Calculated properties

HSE06 hybrid DFT gives NaCaSb (#129) a calculated least direct gap of 1.65 eV.

r2SCAN meta-GGA gives LaNbO (P21/m) a net moment of 0.00 μB per atom.

r2SCAN meta-GGA predicts that Li6Ni2CuN3 (P-3m1) has a bulk modulus of 81 GPa.

r2SCAN meta-GGA gives a (116)-oriented surface of NaBa₃Sc₂InAs₂O₅ (#119) a surface energy of 0.87 J/m².

r²SCAN+rVV10 gives the (113) surface of CuAu-ordered Ga2SbAs (P-4m2) a surface energy of 0.78 J/m².

r2SCAN meta-GGA predicts that ScGa₅As (#47) has a volume of 20.5 Å³ per atom.

r²SCAN+rVV10 gives SnGe₂Sb (#12) a density of 6.16 g/cm³, an energy above competing phases of 58 meV/atom, a cohesive energy of 3.55 eV/atom and a states at Fermi level of 0.22 per eV per atom.

r2SCAN meta-GGA gives Al₂O₃ (#169) a calculated band gap of 5.23 eV. When Al2O3 (sapphire, R-3c) is measured, the band gap is 9.25 eV.

r2SCAN meta-GGA predicts that HfZrTi₂Mn₈ (#156) has a shear modulus of 87 GPa and a Young's modulus of 194 GPa.

r²SCAN+rVV10 gives Y3AlSb4 (P3m1) a volume of 29.5 Å³ per atom.

r2SCAN meta-GGA gives the (110) surface of AgHg2InTe4 (P-42m) a surface energy of 0.22 J/m².

r2SCAN meta-GGA gives FeInO₃ (#155) an energy of formation of -1.69 eV per atom.

r2SCAN meta-GGA predicts that K₃PdO₂ (#62) has an energy of formation of -1.04 eV per atom.

r2SCAN meta-GGA predicts that Sr6C (C2/m) has a density of 2.74 g/cm³, a cohesive energy of 2.64 eV/atom and a states at Fermi level of 0.41 per eV per atom.

r²SCAN+rVV10 predicts that Zr₂MoO₇ (#2) has a net moment of 0.00 μB per atom.

r2SCAN meta-GGA gives MgSn(AsO4)2 (C2/m) a net moment of 0.00 μB per atom.

r²SCAN+rVV10 gives VSb3S6 (C2/m) a density of 4.39 g/cm³, an energy above competing phases of 28 meV/atom and a cohesive energy of 3.71 eV/atom.

r2SCAN meta-GGA gives Sr₆Ge (#65) a calculated band gap of 0.00 eV.

DFT (PBEsol) predicts that a (120)-oriented surface of Nb₄MoAs₄ (#87) has a surface energy of 1.36 J/m².

DFT (PBEsol) predicts that a (001)-oriented surface of Ba₃Fe₂ZrTi₂Ge₂N₆ (#129) has a work function of 1.12 eV.

r2SCAN meta-GGA predicts that YCr2SiC (Cmcm) has a density of 5.21 g/cm³, an energy above competing phases of 1 meV/atom, a cohesive energy of 5.10 eV/atom and a states at Fermi level of 0.41 per eV per atom.

r2SCAN meta-GGA gives Ba3Ti2ReO6(BO3)2 (Ima2) a density of 5.80 g/cm³ and a cohesive energy of 6.40 eV/atom.

HSE06 hybrid DFT gives CaReO₃ (#62) a net moment of 0.00 μB per atom.

r²SCAN+rVV10 gives V4Mo3O19 (P21/m) (no spin) a volume of 13.6 Å³ per atom.